Computed values

| Formula | Functional | Remark | Result |
|---|---|---|---|
| junction between GaAsP (25% P) and InAlP (12.5% In), coherently strained to (110)-oriented GaAs | HSE06 + spin-orbit coupling | - | CBO (In0.125Al0.875P relative to GaAs0.75P0.25) -0.157 eV; VBO (GaAs0.75P0.25 relative to In0.125Al0.875P) 0.778 eV; calculated energy gap of GaAs0.75P0.25 1.468 eV; calculated energy gap of In0.125Al0.875P 2.090 eV |
| junction between InGaAs (25% In) and GaAs, coherently strained to (110)-oriented GaAs | HSE06 + spin-orbit coupling | - | CBO (GaAs relative to In0.25Ga0.75As) 0.186 eV; VBO (In0.25Ga0.75As relative to GaAs) 0.143 eV; calculated energy gap of In0.25Ga0.75As 0.976 eV; calculated energy gap of GaAs 1.304 eV |
| junction between In0.375Al0.375Ga0.25P and In0.125Ga0.875P0.6875Sb0.3125, coherently strained to (001)-oriented GaAs | HSE06 + spin-orbit coupling | - | CBO (In0.125Ga0.875P0.6875Sb0.3125 relative to In0.375Al0.375Ga0.25P) 0.182 eV; VBO (In0.375Al0.375Ga0.25P relative to In0.125Ga0.875P0.6875Sb0.3125) -0.861 eV; calculated energy gap of In0.375Al0.375Ga0.25P 2.108 eV; calculated energy gap of In0.125Ga0.875P0.6875Sb0.3125 1.429 eV |
| junction between GaP and AlGaP (75% Al), coherently strained to (110)-oriented GaP | HSE06 + spin-orbit coupling | - | CBO (Al0.75Ga0.25P relative to GaP) -0.452 eV; VBO (GaP relative to Al0.75Ga0.25P) 0.429 eV; calculated energy gap of GaP 2.218 eV; calculated energy gap of Al0.75Ga0.25P 2.196 eV |
| junction between Ba0.5Ca0.5SnO3 and LaScO3, coherently strained to (001)-oriented Ba0.5Ca0.5SnO3 | a dielectric-dependent hybrid + spin-orbit coupling | this method failed a lab check: barrier for electrons | CBO (LaScO3 relative to Ba0.5Ca0.5SnO3) 2.864 eV |
| junction between GaAsSb (75% Sb) and In0.5625Al0.125Ga0.3125As, coherently strained to (001)-oriented InP | HSE06 + spin-orbit coupling | - | CBO (In0.5625Al0.125Ga0.3125As relative to GaAs0.25Sb0.75) -0.532 eV; VBO (GaAs0.25Sb0.75 relative to In0.5625Al0.125Ga0.3125As) 0.669 eV; calculated energy gap of GaAs0.25Sb0.75 0.634 eV; calculated energy gap of In0.5625Al0.125Ga0.3125As 0.771 eV |
| junction between In0.8125Ga0.1875As0.5625P0.4375 and In0.375Al0.125Ga0.5As, coherently strained to (001)-oriented In0.6875Al0.3125As | HSE06 + spin-orbit coupling | - | CBO (In0.375Al0.125Ga0.5As relative to In0.8125Ga0.1875As0.5625P0.4375) 0.064 eV; VBO (In0.8125Ga0.1875As0.5625P0.4375 relative to In0.375Al0.125Ga0.5As) -0.180 eV; calculated energy gap of In0.8125Ga0.1875As0.5625P0.4375 0.806 eV; calculated energy gap of In0.375Al0.125Ga0.5As 0.689 eV |
| junction between SiSn (12.5% Sn) and SiGe (84.375% Ge), coherently strained to (001)-oriented Si0.25Ge0.75 | HSE06 + spin-orbit coupling | - | CBO (Si0.15625Ge0.84375 relative to Si0.875Sn0.125) 0.477 eV; VBO (Si0.875Sn0.125 relative to Si0.15625Ge0.84375) -0.346 eV; calculated energy gap of Si0.875Sn0.125 0.768 eV; calculated energy gap of Si0.15625Ge0.84375 0.899 eV |
| GaSb/Al0.25Ga0.75As0.3125Sb0.6875 on GaSb(001) | HSE06 + spin-orbit coupling | - | CBO (Al0.25Ga0.75As0.3125Sb0.6875 relative to GaSb) -0.100 eV; VBO (GaSb relative to Al0.25Ga0.75As0.3125Sb0.6875) 0.160 eV; calculated energy gap of GaSb 0.589 eV; calculated energy gap of Al0.25Ga0.75As0.3125Sb0.6875 0.649 eV |
| junction between InGaN (12.5% In) and InAlN (18.75% In), coherently strained to (0001)-oriented GaN | HSE06 + spin-orbit coupling | - | CBO (In0.1875Al0.8125N relative to In0.125Ga0.875N) 0.662 eV; calculated energy gap of In0.125Ga0.875N 2.746 eV; calculated energy gap of In0.1875Al0.8125N 3.668 eV |
| junction between InGaAs (31.25% In) and InAsP (87.5% P), coherently strained to (001)-oriented InP | HSE06 + spin-orbit coupling | - | CBO (InAs0.125P0.875 relative to In0.3125Ga0.6875As) 0.223 eV; VBO (In0.3125Ga0.6875As relative to InAs0.125P0.875) 0.422 eV; calculated energy gap of In0.3125Ga0.6875As 0.589 eV; calculated energy gap of InAs0.125P0.875 1.234 eV |
| InAs0.0625P0.9375/In0.5Al0.4375Ga0.0625As on InP(001) | HSE06 + spin-orbit coupling | - | CBO (In0.5Al0.4375Ga0.0625As relative to InAs0.0625P0.9375) 0.158 eV; VBO (InAs0.0625P0.9375 relative to In0.5Al0.4375Ga0.0625As) -0.165 eV; calculated energy gap of InAs0.0625P0.9375 1.309 eV; calculated energy gap of In0.5Al0.4375Ga0.0625As 1.303 eV |
| Al0.125Ga0.875N/Al0.375Ga0.625N on AlN(0001) | HSE06 + spin-orbit coupling | - | CBO (Al0.375Ga0.625N relative to Al0.125Ga0.875N) 0.312 eV; calculated energy gap of Al0.125Ga0.875N 3.584 eV; calculated energy gap of Al0.375Ga0.625N 4.133 eV |
| junction between SiGe (12.5% Ge) and Si, coherently strained to (001)-oriented Si0.75Ge0.25 | HSE06 + spin-orbit coupling | - | CBO (Si relative to Si0.875Ge0.125) -0.099 eV; VBO (Si0.875Ge0.125 relative to Si) 0.063 eV; calculated energy gap of Si0.875Ge0.125 0.997 eV; calculated energy gap of Si 0.961 eV |
| junction between LaAlO3 and NaTaO3, coherently strained to (001)-oriented LaAlO3 | a dielectric-dependent hybrid + spin-orbit coupling | this method failed a lab check: barrier for electrons | CBO (NaTaO3 relative to LaAlO3) -1.487 eV |
| Al0.125Ga0.875Sb/Al0.9375Ga0.0625As0.25Sb0.75 on InAs(001) | HSE06 + spin-orbit coupling | - | CBO (Al0.9375Ga0.0625As0.25Sb0.75 relative to Al0.125Ga0.875Sb) 0.183 eV; VBO (Al0.125Ga0.875Sb relative to Al0.9375Ga0.0625As0.25Sb0.75) 0.488 eV; calculated energy gap of Al0.125Ga0.875Sb 0.733 eV; calculated energy gap of Al0.9375Ga0.0625As0.25Sb0.75 1.404 eV |